First-principles data

- monoclinic La3CuO6 (space group #10): MACE-MPA-0+D3(BJ) (machine-learned potential) E_form -2.96 eV atom⁻¹
- trigonal zinc silicate (Zn2SiO4) (space group #164): MACE-MPA-0 (machine-learned potential) E_form -2.05 eV atom⁻¹; vs expt.: Zn2SiO4 (R-3): formation enthalpy -1636.7 kJ/mol (298 K)
- Li2CdSiTe2Se2 (space group C2): DFT (r2SCAN) E_form -0.79 eV atom⁻¹
- Hf2TaS3Te3 (space group Cm): rVV10 E_form -1.02 eV atom⁻¹
- cubic AuBiAs (space group #198): DFT (PBEsol) E_form -0.02 eV atom⁻¹
- monoclinic PbGe3SSe3 (space group #8): DFT (r2SCAN) (remark: doubtful: it relaxed to a cell whose proportions differ from the given one's by over 8%) E_form -0.28 eV atom⁻¹
- tetragonal BaBiS2F (space group #129): r2SCAN+SOC (remark: doubtful: it includes the strain energy of another functional's geometry) E_form -1.92 eV atom⁻¹
- cubic Mo3Al2C (space group #213): MS0 (remark: doubtful: it includes the strain energy of another functional's geometry) E_form -0.13 eV atom⁻¹
- monoclinic Zr2SeTe3 (space group #6), isolated sheet, layer number N = 1: r2SCAN+D3(BJ) E_form -1.09 eV atom⁻¹
- orthorhombic Zr4RuRh3 (space group #38): r2SCAN+rVV10 E_form -0.82 eV atom⁻¹
- W5S7Se3 (space group Cm), sheet, 1 layer: HSE06+D3(BJ) (remark: doubtful: it includes the strain energy of another functional's geometry) E_form -0.74 eV atom⁻¹
- monoclinic Hf6Ta2Si2GeC (space group #5): hybrid DFT (HSE06) E_form -0.53 eV atom⁻¹